Calculated properties

When a Ga atom (bonded to 4 O; 3.51 Å from the defect) at an O vacancy with two H 3.4 and 5.8 Å away (charge +2; as one H on metal and a hydroxyl; the missing O was bonded to 2 Ga and 1 Zn; the metals nearest to the vacant site are Ga at 1.7 Å, Ga at 2.0 Å, Zn at 2.2 Å, Ga at 3.3 Å and Zn at 3.4 Å) in amorphous Ga-Zn oxide (Ga:Zn = 2:1) is calculated with r²SCAN (remark: not checked against measurements; a learned potential made the glass; includes a lasting rearrangement of the glass; without the cell's charged background, about 0.2 eV higher per unit of positive charge; with the core hole its sign may differ), the initial-state contribution to the Ga 1s binding energy shift from the average over Ga atoms in the defect-free film is -0.11 eV and the initial-state contribution to the Ga 1s binding energy shift, referenced to the same atom with no defect present is 0.07 eV.
We ran r²SCAN on a Ga atom (bonded to 3 O and 1 H; to 4 O without the defect; 1.69 Å from the defect) at an O vacancy holding one H (charge +1; as H on metal; the missing O was bonded to 2 Ga and 1 Zn; nearest metals Ga at 1.8 Å, Ga at 1.8 Å, Zn at 2.6 Å, Zn at 3.2 Å and Ga at 3.4 Å) in amorphous indium gallium zinc oxide with an atomic ratio of In:Ga:Zn = 1:3:6 (remark: not checked against measurements; a learned potential made the glass; without the cell's charged background, about 0.2 eV higher per unit of positive charge; with the core hole its sign may differ) and found that its initial-state contribution to the Ga 1s binding energy shift from the average over Ga atoms in the defect-free film is 0.80 eV and its initial-state contribution to the Ga 1s binding energy shift, referenced to the same atom with no defect present is 0.72 eV.
We ran r²SCAN on a Ga atom (bonded to 4 O; 3.74 Å from the defect) at an O vacancy (charge +2; the missing O was bonded to 2 Ga and 1 Zn; nearest metals Zn at 2.0 Å, Ga at 2.3 Å, Ga at 2.6 Å, In at 3.0 Å and Ga at 3.7 Å) in amorphous indium gallium zinc oxide with an atomic ratio of In:Ga:Zn = 1:4:1 (remark: not checked against measurements; a learned potential made the glass; includes a lasting rearrangement of the glass; without the cell's charged background, about 0.2 eV higher per unit of positive charge; with the core hole its sign may differ) and found that its initial-state contribution to the Ga 1s binding energy shift from the average over Ga atoms in the defect-free film is -0.18 eV and its initial-state contribution to the Ga 1s binding energy shift, referenced to the same atom with no defect present is -0.22 eV.
When a Ga atom (bonded to 5 O; 2.96 Å from the defect) at interstitial H (charge -1; as H on metal; nearest metals Ga at 1.6 Å, Ga at 2.8 Å, Ga at 2.9 Å, Ga at 3.0 Å and Ga at 3.2 Å) in a-Ga2O3 is calculated with r²SCAN (remark: not checked against measurements; a learned potential made the glass; usually not the lowest form at this charge; without the cell's charged background, about 0.2 eV higher per unit of positive charge; with the core hole its sign may differ), the initial-state contribution to the Ga 1s binding energy shift from the average over Ga atoms in the defect-free film is -0.07 eV and the initial-state contribution to the Ga 1s binding energy shift, referenced to the same atom with no defect present is -0.10 eV.
We ran r²SCAN on a Ga atom (bonded to 4 O; 3.34 Å from the defect) at an O vacancy (charge 0; the missing O was bonded to 1 In and 2 Ga; nearest metals Ga at 1.3 Å, Ga at 1.4 Å, In at 2.6 Å, Ga at 3.3 Å and In at 3.7 Å) in a-In-Ga-O (cation ratio In:Ga = 1:5) (remark: not checked against measurements; a learned potential made the glass; with the core hole its sign may differ) and found that its initial-state contribution to the Ga 1s binding energy shift from the average over Ga atoms in the defect-free film is 0.09 eV and its initial-state contribution to the Ga 1s binding energy shift, referenced to the same atom with no defect present is -0.01 eV.
We ran r²SCAN on a Ga atom (bonded to 4 O; 2.58 Å from the defect) at interstitial H (charge -1; as a hydroxyl; nearest metals Zn at 2.5 Å, Zn at 2.5 Å, Ga at 2.6 Å, Ga at 2.6 Å and Ga at 2.9 Å) in amorphous indium gallium zinc oxide with an atomic ratio of In:Ga:Zn = 1:2:1 (remark: not checked against measurements; a learned potential made the glass; metals trap two of the electrons, and in HSE06 such forms are almost never as stable as charge +1; includes a lasting rearrangement of the glass; without the cell's charged background, about 0.2 eV higher per unit of positive charge; with the core hole its sign may differ) and found that its initial-state contribution to the Ga 1s binding energy shift from the average over Ga atoms in the defect-free film is 0.29 eV and its initial-state contribution to the Ga 1s binding energy shift, referenced to the same atom with no defect present is 0.29 eV.
We ran r²SCAN on a Ga atom (neighbours O at 1.83, 1.98, 2.10 and 2.21 Å; H at 1.56 Å; nearest metal Ga at 2.95 Å; 1.56 Å from the defect) at an O vacancy holding two H (charge 0; as two H on metals; the missing O was bonded to 3 Ga; nearest metals Ga at 1.9 Å, Ga at 2.3 Å, Ga at 2.4 Å, Ga at 2.9 Å and Ga at 3.0 Å) in amorphous In-Ga oxide (In:Ga = 1:2) (remark: not checked against measurements; a learned potential made the glass; with the core hole its sign may differ) and found that its initial-state contribution to the Ga 1s binding energy shift from the average over Ga atoms in the defect-free film is 0.02 eV and its initial-state contribution to the Ga 1s binding energy shift, referenced to the same atom with no defect present is -0.10 eV.
We ran r²SCAN on a Ga atom (bonded to 4 O; 3.82 Å from the defect) at interstitial H (charge -1; as a hydroxyl; nearest metals Ga at 2.3 Å, Ga at 2.5 Å, Ga at 2.6 Å, Zn at 2.7 Å and Ga at 2.9 Å) in a-Ga-Zn-O (cation ratio Ga:Zn = 5:1) (remark: not checked against measurements; a learned potential made the glass; metals trap two of the electrons; without the cell's charged background, about 0.2 eV higher per unit of positive charge; with the core hole its sign may differ) and found that its initial-state contribution to the Ga 1s binding energy shift from the average over Ga atoms in the defect-free film is -0.67 eV and its initial-state contribution to the Ga 1s binding energy shift, referenced to the same atom with no defect present is -0.10 eV.
When a Ga atom (bonded to 4 O; 2.32 Å from the defect) at interstitial H (charge -1; as a hydroxyl; nearest metals Ga at 2.3 Å, Ga at 2.4 Å, In at 2.7 Å, In at 2.8 Å and In at 3.0 Å) in amorphous indium gallium zinc oxide with an atomic ratio of In:Ga:Zn = 2:3:1 is calculated with r²SCAN (remark: not checked against measurements; a learned potential made the glass; metals trap two of the electrons, and in HSE06 such forms are almost never as stable as charge +1; includes a lasting rearrangement of the glass; without the cell's charged background, about 0.2 eV higher per unit of positive charge; with the core hole its sign may differ), the initial-state contribution to the Ga 1s binding energy shift from the average over Ga atoms in the defect-free film is 0.17 eV and the initial-state contribution to the Ga 1s binding energy shift, referenced to the same atom with no defect present is 0.39 eV.
We ran r²SCAN on a Ga atom (bonded to 5 O; to 4 O without the defect; 3.94 Å from the defect) at an O vacancy (charge +2; the missing O was bonded to 3 In and 1 Ga; nearest metals In at 2.3 Å, In at 2.4 Å, Ga at 2.4 Å, In at 2.5 Å and Ga at 3.7 Å) in amorphous indium gallium zinc oxide with an atomic ratio of In:Ga:Zn = 3:2:1 (remark: not checked against measurements; a learned potential made the glass; without the cell's charged background, about 0.2 eV higher per unit of positive charge; with the core hole its sign may differ) and found that its initial-state contribution to the Ga 1s binding energy shift from the average over Ga atoms in the defect-free film is -0.37 eV and its initial-state contribution to the Ga 1s binding energy shift, referenced to the same atom with no defect present is -0.19 eV.
We ran r²SCAN on a Ga atom (bonded to 4 O; 3.15 Å from the defect) at interstitial H (charge -1; as H on metal; nearest metals Zn at 1.6 Å, Zn at 1.9 Å, Ga at 2.5 Å, Zn at 2.6 Å and Ga at 3.0 Å) in amorphous indium gallium zinc oxide with an atomic ratio of In:Ga:Zn = 1:1:2 (remark: not checked against measurements; a learned potential made the glass; usually not the lowest form at this charge; without the cell's charged background, about 0.2 eV higher per unit of positive charge; with the core hole its sign may differ) and found that its initial-state contribution to the Ga 1s binding energy shift from the average over Ga atoms in the defect-free film is -0.04 eV and its initial-state contribution to the Ga 1s binding energy shift, referenced to the same atom with no defect present is 0.03 eV.
We ran r²SCAN on a Ga atom (neighbours O at 1.83, 1.84 and 1.86 Å; H at 1.65 Å; nearest metal Zn at 3.08 Å; 1.65 Å from the defect) at an O vacancy holding one H (charge +1; as H on metal; the missing O was bonded to 1 Ga and 2 Zn; nearest metals Ga at 1.8 Å, Zn at 2.1 Å, Zn at 2.8 Å, Zn at 3.2 Å and Zn at 3.3 Å) in amorphous indium gallium zinc oxide with an atomic ratio of In:Ga:Zn = 1:1:4 (remark: not checked against measurements; a learned potential made the glass; without the cell's charged background, about 0.2 eV higher per unit of positive charge; with the core hole its sign may differ) and found that its initial-state contribution to the Ga 1s binding energy shift from the average over Ga atoms in the defect-free film is 0.81 eV and its initial-state contribution to the Ga 1s binding energy shift, referenced to the same atom with no defect present is 0.64 eV.
When a Ga atom (bonded to 4 O; 2.86 Å from the defect) at an O vacancy with one H 2.5 Å away (charge -1; as H on metal; the missing O was bonded to 1 Ga and 2 Zn; the metals nearest to the vacant site are Ga at 1.6 Å, Zn at 1.7 Å, Zn at 2.2 Å, Ga at 2.9 Å and Ga at 3.3 Å) in a-Ga-Zn-O (cation ratio Ga:Zn = 1:1) is calculated with r²SCAN (remark: not checked against measurements; a learned potential made the glass; metals trap two of the electrons; without the cell's charged background, about 0.2 eV higher per unit of positive charge; with the core hole its sign may differ), the initial-state contribution to the Ga 1s binding energy shift from the average over Ga atoms in the defect-free film is 0.03 eV and the initial-state contribution to the Ga 1s binding energy shift, referenced to the same atom with no defect present is -0.17 eV.
We ran r²SCAN on a Ga atom (bonded to 5 O; 2.79 Å from the defect) at interstitial H (charge -1; as H on metal; nearest metals Zn at 1.6 Å, In at 1.9 Å, Ga at 2.8 Å, In at 2.9 Å and Ga at 3.0 Å) in amorphous indium gallium zinc oxide with an atomic ratio of In:Ga:Zn = 4:1:1 (remark: not checked against measurements; a learned potential made the glass; usually not the lowest form at this charge; includes a lasting rearrangement of the glass; without the cell's charged background, about 0.2 eV higher per unit of positive charge; with the core hole its sign may differ) and found that its initial-state contribution to the Ga 1s binding energy shift from the average over Ga atoms in the defect-free film is -0.53 eV and its initial-state contribution to the Ga 1s binding energy shift, referenced to the same atom with no defect present is -0.25 eV.
When a Ga atom (bonded to 4 O; 3.27 Å from the defect) at an O vacancy with one H 2.2 Å away (charge -1; as H on metal; the missing O was bonded to 1 Ga and 2 Zn; the metals nearest to the vacant site are Zn at 1.6 Å, Ga at 1.7 Å, Zn at 1.7 Å, Zn at 2.7 Å and Zn at 3.3 Å) in a-InGaZnO4 is calculated with r²SCAN (remark: not checked against measurements; a learned potential made the glass; it may ionize in a larger cell; metals trap two of the electrons, and in HSE06 such forms are almost never as stable as charge +1; without the cell's charged background, about 0.2 eV higher per unit of positive charge; with the core hole its sign may differ), the initial-state contribution to the Ga 1s binding energy shift from the average over Ga atoms in the defect-free film is 0.36 eV and the initial-state contribution to the Ga 1s binding energy shift, referenced to the same atom with no defect present is 0.21 eV.